Relaxed structures from a DFT study of an O vacancy near the interface of amorphous Y2O3 on amorphous SiO2

They can include metastable forms and reference structures, such as a clean host or a free molecule. Learned potentials proposed many of the starting structures, and made any amorphous part.

A periodic cell (O259Si70Y80), relaxed in HSE06:
409
Lattice="11 11 0 -11 11 0 0 0 24.2653" pbc="T T T"
Y 1.202 11.949 0.007
Y -9.799 11.95 0.009
Si 1.225 5.885 0.163
Si 1.232 16.886 0.165
Y -1.965 6.691 0.435
Y -1.959 17.69 0.435
O -0.602 2.281 0.545
O -0.243 5.292 0.524
Y -3.714 9.643 0.495
Y 7.289 9.643 0.495
O -0.604 13.28 0.542
O -0.234 16.29 0.53
Si -6.741 11.891 0.626
Si 4.264 11.892 0.618
O 1.292 7.423 0.699
O -4.059 7.547 0.665
O 6.947 7.546 0.656
O 1.296 18.425 0.7
O 2.364 5.142 1.043
O -2.3 11.269 1.016
O 8.702 11.268 1.018
O 2.376 16.146 1.041
O -5.341 11.271 1.074
O 5.668 11.277 1.062
Y -5.879 6.666 1.164
Y 5.129 6.67 1.164
O -5.492 15.563 1.225
O 5.506 15.559 1.229
O -1.866 8.583 1.455
O -1.864 19.579 1.463
O -7.17 8.363 1.703
O 3.826 8.356 1.708
O -7.736 12.59 1.731
O 3.275 12.589 1.728
O -3.068 14.062 1.695
O 7.932 14.064 1.698
O -10.225 11.08 1.91
O 0.779 11.08 1.909
Y -7.256 14.739 2.104
Y 3.745 14.739 2.116
Y -0.939 3.968 2.284
O -2.384 5.833 2.347
Y -0.944 14.959 2.276
O -2.386 16.825 2.34
O 6.831 9.644 2.625
O -4.161 9.653 2.627
Y -3.874 12.086 2.657
Y 7.123 12.084 2.656
Y 2.073 7.064 2.824
Y -0.863 9.987 2.787
Y 2.075 18.073 2.827
Y -0.864 20.988 2.79
Y -3.372 7.728 3.147
Y 7.633 7.725 3.148
O -5.456 13.674 3.11
O 5.55 13.673 3.118
Y -4.076 4.424 3.213
Y -4.076 15.419 3.215
O -5.121 6.44 3.289
O 5.883 6.437 3.291
Y -9.154 12.085 3.47
Y 1.857 12.082 3.467
O 0.444 2.845 3.567
Y -6.212 9.44 3.645
O 0.456 13.854 3.559
O 3.304 5.198 3.658
O 0.717 8.612 3.723
Y 4.78 9.426 3.655
O 3.306 16.208 3.659
O 0.726 19.627 3.729
O 0.508 5.731 3.786
O 0.517 16.752 3.807
O -2.137 11.515 3.959
O 8.859 11.511 3.958
O -2.211 3.815 4.359
O -1.972 8.762 4.445
O 3.279 10.735 4.432
O -7.707 10.756 4.425
O -2.214 14.804 4.356
O -7.632 7.934 4.471
O 3.357 7.918 4.477
O -4.952 11.366 4.491
O 6.035 11.359 4.487
O -1.975 19.759 4.456
O -8.068 13.549 4.874
O 2.948 13.548 4.87
Y 1.665 4.349 5.04
Y -0.573 7.189 4.957
Y 1.671 15.351 5.036
Y -0.555 18.211 4.981
Y -1.054 2.051 5.113
Y -1.039 13.05 5.108
Y 4.564 6.193 5.177
O -4.702 8.395 5.236
O 6.289 8.389 5.239
Y -5.94 13.182 5.178
Y 5.077 13.188 5.189
Y 4.568 17.209 5.181
O -10.354 11.368 5.288
O 0.65 11.375 5.267
Y -9.05 9.369 5.429
Y 1.927 9.353 5.431
Y -3.411 10.239 5.389
Y 7.577 10.241 5.389
O -4.994 15.298 5.388
O 5.998 15.309 5.381
O -1.869 6.264 6.4
O -1.821 17.237 6.417
O 0.469 3.019 6.542
Y -3.065 4.454 6.524
O 2.954 5.457 6.521
O 0.485 14.01 6.545
Y -3.051 15.451 6.532
O 2.939 16.481 6.508
O 0.684 7.823 6.61
O 8.25 13.145 6.589
O -2.684 13.161 6.633
O 0.684 18.901 6.629
Y 2.105 12.438 6.746
Y -8.9 12.446 6.756
O -6.707 12.515 7.17
O 4.296 12.501 7.176
O -6.818 8.187 7.397
O 4.158 8.197 7.396
O 6.633 10.435 7.439
O -4.377 10.464 7.435
Y -4.614 7.986 7.476
Y 6.344 7.994 7.478
O -8.85 10.384 7.518
O 2.114 10.381 7.516
O -4.348 5.865 7.951
Y 2.32 7.018 7.97
O -4.324 16.878 7.958
Y 2.334 18.027 7.97
Y 0.006 10.012 8.329
Y 0.047 20.967 8.346
Y -1.038 6.74 8.363
O -2.077 8.86 8.382
Y -6.662 10.279 8.394
Y 4.311 10.283 8.403
Y -3.347 12.176 8.406
Y 7.653 12.178 8.4
Y -1.037 17.723 8.391
O -2.018 19.878 8.405
Y -0.101 3.252 8.637
O -1.945 4.485 8.592
Y -0.096 14.242 8.636
O -1.938 15.48 8.617
O 0.826 5.341 8.734
O 0.835 16.325 8.725
Y -6.72 13.874 8.847
O -1.102 1.133 8.925
O 2.103 2.19 8.936
O 2.104 13.164 8.947
Y 4.285 13.854 8.861
O -1.068 12.071 8.958
O 0.553 8.159 9.193
O 0.585 19.114 9.194
O -4.494 13.898 9.318
O 6.504 13.896 9.322
O -5.123 8.741 9.515
O 5.85 8.756 9.521
Y -3.757 4.939 9.816
Y -3.755 15.942 9.828
O 4.61 12.048 9.924
O -6.402 12.069 9.917
O -2.391 6.852 10.327
O 2.769 6.997 10.262
Y -3.167 9.068 10.308
Y 7.824 9.079 10.306
O -7.757 9.723 10.341
O 3.185 9.74 10.337
O -2.395 17.86 10.347
O 2.775 17.993 10.275
O -10.295 10.631 10.355
O -3.267 11.236 10.482
O 7.74 11.242 10.475
O 3.612 4.156 10.61
O 3.613 15.15 10.608
Y 1.633 5.216 10.699
Y 1.637 16.211 10.692
Y -8.45 11.787 10.841
O 0.157 3.419 10.926
Y 2.553 11.788 10.856
O 0.153 14.433 10.921
O -5.48 5.961 11.068
O 5.512 5.978 11.063
Y -6.421 8.043 11.137
Y 4.558 8.05 11.138
Y 1.313 8.595 11.115
Y -1.133 11.734 11.125
Y 9.893 11.739 11.093
Y 1.339 19.608 11.106
O -0.025 6.495 11.502
Y -4.856 12.572 11.495
Y 6.156 12.559 11.504
O -0.015 17.506 11.492
O -1.178 9.487 11.602
O -1.258 20.472 11.626
Si 4.665 4.756 11.721
Si -1.608 6.394 11.682
Si 4.666 15.744 11.724
Si -1.598 17.398 11.694
O -2.274 4.909 11.881
O -2.255 15.906 11.879
O -2.714 13.309 12.049
O 8.297 13.303 12.054
O -5.319 14.597 12.11
O 5.67 14.578 12.121
O 0.834 12.449 12.346
O 0.846 1.46 12.389
O -4.581 9.048 12.374
O 6.431 9.047 12.382
Si 0.476 3.006 12.47
Si 0.474 14.002 12.456
O -6.877 11.938 12.566
O 4.127 11.923 12.573
O -7.924 8.395 12.809
O 3.076 8.4 12.816
Si -2.288 3.598 12.89
O 1.645 4.059 12.938
O 3.704 5.436 12.925
O -2.073 7.376 12.909
Si -2.286 14.599 12.888
O 1.645 15.045 12.939
O 3.7 16.429 12.923
O -2.052 18.343 12.95
Si -1.439 8.867 13.074
Si -1.454 19.853 13.098
O -0.781 3.345 13.425
O -0.781 14.317 13.421
O 0.028 8.704 13.749
O 0.039 19.711 13.736
Si 2.393 5.197 13.846
Si -4.108 9.719 13.762
Si 6.89 9.706 13.782
O -2.465 9.878 13.803
O -4.762 11.255 13.841
Si 2.389 16.191 13.842
O 8.531 9.844 13.867
O 6.242 11.246 13.855
O 1.353 6.441 14.013
Si -6.417 11.478 14.019
Si 4.587 11.471 14.028
O 1.348 17.437 14.003
O -3.183 4.021 14.144
O -3.174 15.031 14.141
Si -7.532 8.607 14.344
Si 3.46 8.609 14.353
O -6.901 10.057 14.562
O 4.098 10.054 14.578
Si 0.852 7.774 14.81
Si 0.856 18.776 14.799
O -6.518 7.472 14.93
O 4.457 7.461 14.947
O -4.393 8.889 15.126
O 6.576 8.878 15.14
O -4.156 6.275 15.192
O -6.886 12.523 15.158
O 4.119 12.523 15.162
O -4.178 17.265 15.201
O 2.137 8.586 15.289
O 2.149 19.573 15.284
O 2.687 4.741 15.351
O 2.682 15.744 15.35
Si -3.646 4.779 15.474
Si -3.648 15.776 15.475
Si -5.068 7.518 15.658
Si 5.908 7.505 15.67
O 0.095 4.217 15.959
O 0.091 15.218 15.959
O -0.045 7.533 16.116
O -4.873 14.92 16.065
O 6.12 14.943 16.074
O -0.044 18.544 16.105
Si 1.646 4.13 16.431
Si 1.644 15.128 16.428
O 1.98 2.567 16.474
O -2.403 4.793 16.523
O 1.978 13.566 16.463
O -2.406 15.796 16.525
Si -7.646 12.744 16.566
Si 3.354 12.746 16.566
O -1.608 2.289 16.845
O -1.61 13.292 16.847
Si -1.16 3.838 16.915
Si -1.164 14.841 16.916
O -5.194 7.477 17.29
O 5.789 7.463 17.304
O -8.131 11.391 17.289
O 2.867 11.395 17.294
O -4.114 12.68 17.308
O 6.882 12.692 17.3
Si -5.076 14.004 17.362
Si 5.919 14.014 17.363
O -6.626 13.617 17.459
O 4.369 13.625 17.459
Si -0.421 7.898 17.643
O -1.919 8.487 17.639
Si -0.421 18.902 17.635
O -1.921 19.485 17.636
O 1.739 4.93 17.84
O 1.74 15.922 17.841
Si -2.598 12.56 17.902
Si 8.397 12.561 17.896
O -6.825 9.324 17.982
O 4.17 9.323 17.985
O -4.203 9.713 18.107
O 6.791 9.702 18.105
O -2.051 11.07 18.137
O 8.937 11.069 18.13
O -0.643 4.05 18.445
Si -5.413 8.677 18.365
Si 5.579 8.671 18.37
O 0.518 8.954 18.433
O -0.646 15.053 18.446
O 0.514 19.958 18.43
O -0.331 6.552 18.489
Si -2.657 9.63 18.502
Si 8.338 9.627 18.497
O -0.324 17.553 18.476
Si -7.56 10.627 18.576
Si 3.44 10.629 18.578
O -4.644 14.851 18.672
O 6.349 14.852 18.681
Si 0.443 5.183 18.809
Si 0.443 16.184 18.807
O -6.517 11.635 19.277
O 4.488 11.635 19.275
O -2.619 13.314 19.337
O 8.377 13.314 19.332
O -8.616 10.143 19.69
O 2.384 10.147 19.695
Si 1.093 9.214 19.93
Si -3.83 14.212 19.921
Si 7.169 14.209 19.923
Si 1.089 20.216 19.928
O -5.392 8.431 19.971
O 5.6 8.432 19.977
O -2.51 9.253 20.078
O 8.488 9.255 20.075
O 0.897 5.225 20.341
O 0.893 16.229 20.34
O 1.371 7.818 20.721
Si -5.995 12.126 20.717
Si 5.001 12.128 20.718
O -4.852 13.259 20.715
O 6.152 13.254 20.721
O 1.364 18.82 20.721
O 0.053 10.066 20.84
O 0.053 21.071 20.838
O -3.269 4.373 20.863
O -3.271 15.378 20.859
O 3.286 6.057 21.044
O 3.283 17.062 21.039
Si 1.704 6.303 21.24
Si 1.702 17.307 21.239
O -2.624 6.89 21.337
O -2.625 17.894 21.337
Si -5.523 9.207 21.42
Si 5.472 9.207 21.426
O -5.331 10.819 21.358
O 5.652 10.82 21.369
Si -2.696 8.494 21.471
Si 8.303 8.498 21.47
O -7.235 12.772 21.511
O 3.759 12.783 21.501
O -5.131 6.085 21.635
O 5.87 6.086 21.645
Si -3.584 5.65 21.795
Si -3.582 16.652 21.796
Si 4.375 5.788 22.211
O -6.804 8.844 22.217
O 4.197 8.833 22.228
O -4.086 8.882 22.23
O 6.914 8.888 22.229
Si 4.374 16.793 22.205
Si -0.308 10.031 22.424
Si -0.307 21.035 22.423
O -6.596 15.174 22.506
O 4.397 15.179 22.505
O -1.553 8.938 22.563
O -1.553 19.942 22.561
O 1.31 6.06 22.78
Si -7.349 13.76 22.791
Si 3.647 13.763 22.787
O 1.312 17.062 22.78
O -0.812 11.456 23.039
O 10.19 11.458 23.041
O -3.241 5.263 23.318
O 0.999 9.775 23.279
O -2.976 12.896 23.328
O 8.026 12.897 23.331
O -3.232 16.26 23.317
O 1 20.776 23.277
O 2.216 2.714 23.416
O 2.214 13.714 23.415
O 4.033 6.601 23.538
O 4.038 17.611 23.529
Y -8.131 8.727 23.928
Y 2.866 8.725 23.934
O -6.258 13.178 23.93
O 4.742 13.177 23.918
O -7.716 10.903 24.114
O 3.286 10.901 24.113
Y -4.202 14.414 24.128
Y 6.797 14.412 24.129
Si -1.749 12.346 24.165
Si 9.253 12.348 24.168
